Calculated properties

Q: What does transition-state theory on r²SCAN+rVV10 give for a single Ag atom adsorbed on the Ir(111) surface at a biaxial tensile strain of 1.5% (remark: not checked against measurements; the program warned about an electronic state; only a scale, as the barrier is under 3 kT)?
A: The surface-diffusion hop rate per path, lowest-barrier direction, 250 °C is 9.7e+10 s⁻¹ and the surface-diffusion hop rate per path, lowest-barrier direction, 400 °C is 1.8e+11 s⁻¹.

Task: estimate the transition-state theory on RPBE with r²SCAN+rVV10's prefactor result for a lone W adatom on the Au-alloyed Cu(111) surface, with Au in 25% of top-layer sites (remark: not checked against measurements; the added element's arrangement is assumed).
Answer: surface-diffusion hop rate per path, lowest-barrier direction, 25 °C 8e+08 s⁻¹, surface-diffusion hop rate per path, lowest-barrier direction, 100 °C 3.6e+09 s⁻¹, surface-diffusion hop rate per path, lowest-barrier direction, 250 °C 2.1e+10 s⁻¹ and surface-diffusion hop rate per path, lowest-barrier direction, 400 °C 5.3e+10 s⁻¹

Task: estimate the transition-state theory on r²SCAN+rVV10 result for a single Au atom adsorbed on the Mo(110) surface at a biaxial tensile strain of 1.5% (remark: not checked against measurements).
Answer: surface-diffusion hop rate per path, lowest-barrier direction, 25 °C 9e+07 s⁻¹, surface-diffusion hop rate per path, lowest-barrier direction, 100 °C 5.6e+08 s⁻¹, surface-diffusion hop rate per path, lowest-barrier direction, 250 °C 4.5e+09 s⁻¹ and surface-diffusion hop rate per path, lowest-barrier direction, 400 °C 1.4e+10 s⁻¹

Task: estimate the transition-state theory on r²SCAN+rVV10 result for an isolated V adatom on the clean p(2×2) buckled-dimer Si(100) surface (remark: this method missed its lab check on barriers; a lower route may have been missed; the adatom is metastable, as it's lower once it enters or rearranges the surface; it lies within the top layers, so is no ordinary adatom; assumes that the spin changes freely along the path; functionals disagree on its spin).
Answer: surface-diffusion hop rate per path, lowest-barrier direction, 25 °C 8.9e-05 s⁻¹, surface-diffusion hop rate per path, lowest-barrier direction, 100 °C 0.25 s⁻¹, surface-diffusion hop rate per path, lowest-barrier direction, 250 °C 2200 s⁻¹ and surface-diffusion hop rate per path, lowest-barrier direction, 400 °C 340000 s⁻¹

Q: What does transition-state theory on PBEsol with r²SCAN+rVV10's prefactor give for a single Cu adatom on Pt(111) under 3% of biaxial compression (remark: not checked against measurements; only a scale, as the barrier is under 3 kT)?
A: The surface-diffusion hop rate per path, lowest-barrier direction, 400 °C is 1.5e+11 s⁻¹.

Q: What does transition-state theory on r²SCAN+rVV10 give for an isolated Pb adatom on O-terminated TiN(111) (a full O monolayer in place of the next N layer) (remark: this method missed its lab check on barriers; an idealized termination)?
A: The surface-diffusion hop rate per path, lowest-barrier direction, 25 °C is 2.4e+07 s⁻¹, the surface-diffusion hop rate per path, lowest-barrier direction, 100 °C is 2.2e+08 s⁻¹, the surface-diffusion hop rate per path, lowest-barrier direction, 250 °C is 2.8e+09 s⁻¹ and the surface-diffusion hop rate per path, lowest-barrier direction, 400 °C is 1.2e+10 s⁻¹.

Task: estimate the transition-state theory on rev-vdW-DF2 result for an individual Mg adatom on a bare (100)-oriented cubic TaN substrate with structural distortion (remark: the same calculation in r2SCAN+rVV10 missed its lab check on barriers; a soft, vacancy-free slab, unlike the real crystal).
Answer: surface-diffusion hop rate per path, lowest-barrier direction, 25 °C 1.5e+08 s⁻¹, surface-diffusion hop rate per path, lowest-barrier direction, 100 °C 1.1e+09 s⁻¹, surface-diffusion hop rate per path, lowest-barrier direction, 250 °C 1.2e+10 s⁻¹ and surface-diffusion hop rate per path, lowest-barrier direction, 400 °C 4.3e+10 s⁻¹

Q: What does transition-state theory on r²SCAN+rVV10 give for a single Cu atom adsorbed on Os(0001) (remark: this method missed its lab check on barriers)?
A: The surface-diffusion hop rate per path, lowest-barrier direction, 25 °C is 3.6e+09 s⁻¹, the surface-diffusion hop rate per path, lowest-barrier direction, 100 °C is 1.3e+10 s⁻¹ and the surface-diffusion hop rate per path, lowest-barrier direction, 250 °C is 5.8e+10 s⁻¹.

Task: estimate the transition-state theory on PBEsol result for a single Sn atom adsorbed on Pd(111) (remark: the same calculation in r2SCAN+rVV10 missed its lab check on barriers).
Answer: surface-diffusion hop rate per path, lowest-barrier direction, 25 °C 8.7e+09 s⁻¹, surface-diffusion hop rate per path, lowest-barrier direction, 100 °C 2.5e+10 s⁻¹ and surface-diffusion hop rate per path, lowest-barrier direction, 250 °C 8.6e+10 s⁻¹

Task: estimate the transition-state theory on PBEsol with r²SCAN+rVV10's prefactor result for a Nb monomer on bare GaN(10$\bar{1}$0) (remark: the same calculation in r2SCAN+rVV10 missed its lab check on barriers; the adatom is metastable, as it's lower once it enters or rearranges the surface; assumes that the spin changes freely along the path).
Answer: surface-diffusion hop rate per path, lowest-barrier direction, 25 °C 9.7e-15 s⁻¹, surface-diffusion hop rate per path, lowest-barrier direction, 100 °C 2.6e-09 s⁻¹, surface-diffusion hop rate per path, lowest-barrier direction, 250 °C 0.0041 s⁻¹ and surface-diffusion hop rate per path, lowest-barrier direction, 400 °C 11 s⁻¹

Task: estimate the transition-state theory on PBEsol result for a lone W adatom on the Ga-alloyed Ru(0001) surface, with Ga in 25% of top-layer sites (remark: not checked against measurements; the added element's arrangement is assumed).
Answer: surface-diffusion hop rate per path, lowest-barrier direction, 25 °C 2.7e-12 s⁻¹, surface-diffusion hop rate per path, lowest-barrier direction, 100 °C 1.8e-07 s⁻¹, surface-diffusion hop rate per path, lowest-barrier direction, 250 °C 0.058 s⁻¹ and surface-diffusion hop rate per path, lowest-barrier direction, 400 °C 66 s⁻¹

Q: What does transition-state theory on RPBE with PBEsol's prefactor give for a single Fe atom adsorbed on Zr(0001) (remark: the same calculation in r2SCAN+rVV10 missed its lab check on barriers; the adatom is metastable, as it's lower once it enters or rearranges the surface; functionals disagree on its spin; the slab's magnetism may be an artefact)?
A: The surface-diffusion hop rate per path, lowest-barrier direction, 25 °C is 4.2e+08 s⁻¹, the surface-diffusion hop rate per path, lowest-barrier direction, 100 °C is 2.6e+09 s⁻¹, the surface-diffusion hop rate per path, lowest-barrier direction, 250 °C is 2e+10 s⁻¹ and the surface-diffusion hop rate per path, lowest-barrier direction, 400 °C is 6.2e+10 s⁻¹.

Q: What does transition-state theory on PBEsol with r²SCAN+rVV10's prefactor give for a single Os adatom on monolayer MoTe2 (remark: the same calculation in r2SCAN+rVV10 missed its lab check on barriers; the adatom is metastable, as it's lower once it enters or rearranges the surface)?
A: The surface-diffusion hop rate per path, lowest-barrier direction, 25 °C is 1.1e-13 s⁻¹, the surface-diffusion hop rate per path, lowest-barrier direction, 100 °C is 1.7e-08 s⁻¹, the surface-diffusion hop rate per path, lowest-barrier direction, 250 °C is 0.014 s⁻¹ and the surface-diffusion hop rate per path, lowest-barrier direction, 400 °C is 26 s⁻¹.

Q: What does transition-state theory on RPBE give for a single In atom adsorbed on Fe(100) (remark: the same calculation in r2SCAN+rVV10 missed its lab check on barriers)?
A: The surface-diffusion hop rate per path, lowest-barrier direction, 25 °C is 1.2e+07 s⁻¹, the surface-diffusion hop rate per path, lowest-barrier direction, 100 °C is 1.4e+08 s⁻¹, the surface-diffusion hop rate per path, lowest-barrier direction, 250 °C is 2.4e+09 s⁻¹ and the surface-diffusion hop rate per path, lowest-barrier direction, 400 °C is 1.1e+10 s⁻¹.

Task: estimate the transition-state theory on PBEsol with r²SCAN+rVV10's prefactor result for a single Y atom adsorbed on Al(111) (remark: the same calculation in r2SCAN+rVV10 missed its lab check on barriers; only a scale, as the barrier is under 3 kT).
Answer: surface-diffusion hop rate per path, lowest-barrier direction, 400 °C 1.2e+11 s⁻¹

Q: What does transition-state theory on PBEsol with r²SCAN+rVV10's prefactor give for a single Ni adatom on bare β-Si3N4(0001) (remark: the same calculation in r2SCAN+rVV10 missed its lab check on barriers; functionals disagree on its spin; the surface is metastable, as it has a lower form)?
A: The surface-diffusion hop rate per path, lowest-barrier direction, 25 °C is 5.5e-18 s⁻¹, the surface-diffusion hop rate per path, lowest-barrier direction, 100 °C is 5.8e-12 s⁻¹, the surface-diffusion hop rate per path, lowest-barrier direction, 250 °C is 4.2e-05 s⁻¹ and the surface-diffusion hop rate per path, lowest-barrier direction, 400 °C is 0.27 s⁻¹.

Task: estimate the transition-state theory on r²SCAN+rVV10 result for a lone Pb adatom on an octahedrally coordinated (1T) SnS$_{2}$ monolayer (remark: this method missed its lab check on barriers; may depend on the cell and k-mesh).
Answer: surface-diffusion hop rate per path, lowest-barrier direction, 25 °C 6.5e+07 s⁻¹, surface-diffusion hop rate per path, lowest-barrier direction, 100 °C 5.5e+08 s⁻¹, surface-diffusion hop rate per path, lowest-barrier direction, 250 °C 6.3e+09 s⁻¹ and surface-diffusion hop rate per path, lowest-barrier direction, 400 °C 2.4e+10 s⁻¹

Task: estimate the transition-state theory on RPBE result for a single C atom adsorbed on Zn(0001) (remark: the same calculation in r2SCAN+rVV10 missed its lab check on barriers; the adatom is partly embedded, or the surface buckles under it; the prefactor is assumed, and may be tenfold off).
Answer: surface-diffusion hop rate per path, lowest-barrier direction, 25 °C 120000 s⁻¹, surface-diffusion hop rate per path, lowest-barrier direction, 100 °C 5.2e+06 s⁻¹, surface-diffusion hop rate per path, lowest-barrier direction, 250 °C 4.3e+08 s⁻¹ and surface-diffusion hop rate per path, lowest-barrier direction, 400 °C 5.3e+09 s⁻¹

Task: estimate the transition-state theory on rev-vdW-DF2 result for an adsorbed Sn monomer on the clean (001) surface of beta-Mo$_{2}$N (remark: the same calculation in r2SCAN+rVV10 missed its lab check on barriers).
Answer: surface-diffusion hop rate per path, lowest-barrier direction, 25 °C 5.1e-05 s⁻¹, surface-diffusion hop rate per path, lowest-barrier direction, 100 °C 0.12 s⁻¹, surface-diffusion hop rate per path, lowest-barrier direction, 250 °C 850 s⁻¹ and surface-diffusion hop rate per path, lowest-barrier direction, 400 °C 120000 s⁻¹

Task: estimate the transition-state theory on rev-vdW-DF2 with r²SCAN+rVV10's prefactor result for a Nb monomer on bare MgO(100) (remark: the same calculation in r2SCAN+rVV10 missed its lab check on barriers).
Answer: surface-diffusion hop rate per path, lowest-barrier direction, 25 °C 62 s⁻¹, surface-diffusion hop rate per path, lowest-barrier direction, 100 °C 6700 s⁻¹, surface-diffusion hop rate per path, lowest-barrier direction, 250 °C 1.4e+06 s⁻¹ and surface-diffusion hop rate per path, lowest-barrier direction, 400 °C 2.6e+07 s⁻¹

Q: What does transition-state theory on r²SCAN+rVV10 give for a single Pt adatom on W(100) (remark: this method missed its lab check on barriers; a lower route may have been missed; the slab's magnetism may be an artefact)?
A: The surface-diffusion hop rate per path, lowest-barrier direction, 25 °C is 0.0089 s⁻¹, the surface-diffusion hop rate per path, lowest-barrier direction, 100 °C is 6.5 s⁻¹, the surface-diffusion hop rate per path, lowest-barrier direction, 250 °C is 12000 s⁻¹ and the surface-diffusion hop rate per path, lowest-barrier direction, 400 °C is 760000 s⁻¹.

Q: What does transition-state theory on rev-vdW-DF2 with r²SCAN+rVV10's prefactor give for the Ir monomer on monolayer MoSe$_{2}$ (remark: the same calculation in r2SCAN+rVV10 missed its lab check on barriers)?
A: The surface-diffusion hop rate per path, lowest-barrier direction, 25 °C is 1e-06 s⁻¹, the surface-diffusion hop rate per path, lowest-barrier direction, 100 °C is 0.0065 s⁻¹, the surface-diffusion hop rate per path, lowest-barrier direction, 250 °C is 140 s⁻¹ and the surface-diffusion hop rate per path, lowest-barrier direction, 400 °C is 36000 s⁻¹.

Q: What does transition-state theory on r²SCAN+rVV10 with PBEsol's prefactor give for a single Ti atom adsorbed on Hf(0001) (remark: this method missed its lab check on barriers; the slab's magnetism may be an artefact)?
A: The surface-diffusion hop rate per path, lowest-barrier direction, 25 °C is 1.4e+10 s⁻¹ and the surface-diffusion hop rate per path, lowest-barrier direction, 100 °C is 3.8e+10 s⁻¹.

Task: estimate the transition-state theory on PBEsol result for a single Si atom adsorbed on Rh(111) (remark: the same calculation in r2SCAN+rVV10 missed its lab check on barriers).
Answer: surface-diffusion hop rate per path, lowest-barrier direction, 25 °C 2.2e+07 s⁻¹, surface-diffusion hop rate per path, lowest-barrier direction, 100 °C 2.6e+08 s⁻¹, surface-diffusion hop rate per path, lowest-barrier direction, 250 °C 4.5e+09 s⁻¹ and surface-diffusion hop rate per path, lowest-barrier direction, 400 °C 2.2e+10 s⁻¹

Q: What does transition-state theory on RPBE with r²SCAN+rVV10's prefactor give for a single B adatom on Ta(110) (remark: the same calculation in r2SCAN+rVV10 missed its lab check on barriers)?
A: The surface-diffusion hop rate per path, lowest-barrier direction, 25 °C is 7.6e-06 s⁻¹, the surface-diffusion hop rate per path, lowest-barrier direction, 100 °C is 0.032 s⁻¹, the surface-diffusion hop rate per path, lowest-barrier direction, 250 °C is 430 s⁻¹ and the surface-diffusion hop rate per path, lowest-barrier direction, 400 °C is 85000 s⁻¹.

Q: What does transition-state theory on PBEsol with r²SCAN+rVV10's prefactor give for a single W adatom on graphene with its in-plane lattice constant expanded by 3% in both directions (remark: the same calculation in r2SCAN+rVV10 missed its lab check on barriers; assumes that the spin changes freely along the path; functionals disagree on its spin)?
A: The surface-diffusion hop rate per path, lowest-barrier direction, 25 °C is 2500 s⁻¹, the surface-diffusion hop rate per path, lowest-barrier direction, 100 °C is 140000 s⁻¹, the surface-diffusion hop rate per path, lowest-barrier direction, 250 °C is 1.4e+07 s⁻¹ and the surface-diffusion hop rate per path, lowest-barrier direction, 400 °C is 1.8e+08 s⁻¹.

Task: estimate the transition-state theory on r²SCAN+rVV10 result for Pt_1 on bare monoclinic HfO$_{2}$($\bar{1}$11) (remark: this method missed its lab check on barriers; the adatom is metastable, as it's lower once it enters or rearranges the surface).
Answer: surface-diffusion hop rate per path, lowest-barrier direction, 25 °C 0.0050 s⁻¹, surface-diffusion hop rate per path, lowest-barrier direction, 100 °C 5.6 s⁻¹, surface-diffusion hop rate per path, lowest-barrier direction, 250 °C 17000 s⁻¹ and surface-diffusion hop rate per path, lowest-barrier direction, 400 °C 1.4e+06 s⁻¹

Task: estimate the transition-state theory on RPBE with rev-vdW-DF2's prefactor result for a Re monomer on bare RuAl(110) (remark: the same calculation in r2SCAN+rVV10 missed its lab check on barriers).
Answer: surface-diffusion hop rate per path, lowest-barrier direction, 25 °C 7.3e-11 s⁻¹, surface-diffusion hop rate per path, lowest-barrier direction, 100 °C 2.4e-06 s⁻¹, surface-diffusion hop rate per path, lowest-barrier direction, 250 °C 0.35 s⁻¹ and surface-diffusion hop rate per path, lowest-barrier direction, 400 °C 250 s⁻¹

Task: estimate the transition-state theory on r²SCAN+rVV10 result for an isolated Mn adatom on monolayer MoS$_{2}$ under 1.5% biaxial tensile strain (remark: this method missed its lab check on barriers; may depend on the cell and k-mesh; assumes that the spin changes freely along the path; functionals disagree on its spin).
Answer: surface-diffusion hop rate per path, lowest-barrier direction, 25 °C 7.5e+07 s⁻¹, surface-diffusion hop rate per path, lowest-barrier direction, 100 °C 6.3e+08 s⁻¹, surface-diffusion hop rate per path, lowest-barrier direction, 250 °C 7.1e+09 s⁻¹ and surface-diffusion hop rate per path, lowest-barrier direction, 400 °C 2.7e+10 s⁻¹

Q: What does transition-state theory on RPBE with r²SCAN+rVV10's prefactor give for a single Pd atom adsorbed on Ag(100) (remark: the same calculation in r2SCAN+rVV10 missed its lab check on barriers)?
A: The surface-diffusion hop rate per path, lowest-barrier direction, 25 °C is 4.6 s⁻¹, the surface-diffusion hop rate per path, lowest-barrier direction, 100 °C is 1100 s⁻¹, the surface-diffusion hop rate per path, lowest-barrier direction, 250 °C is 560000 s⁻¹ and the surface-diffusion hop rate per path, lowest-barrier direction, 400 °C is 1.8e+07 s⁻¹.

Q: What does transition-state theory on r²SCAN+rVV10 give for a single Zr adatom on Mg(0001) (remark: this method missed its lab check on barriers; only a scale, as the barrier is under 3 kT)?
A: The surface-diffusion hop rate per path, lowest-barrier direction, 100 °C is 8.4e+10 s⁻¹, the surface-diffusion hop rate per path, lowest-barrier direction, 250 °C is 1.8e+11 s⁻¹ and the surface-diffusion hop rate per path, lowest-barrier direction, 400 °C is 2.8e+11 s⁻¹.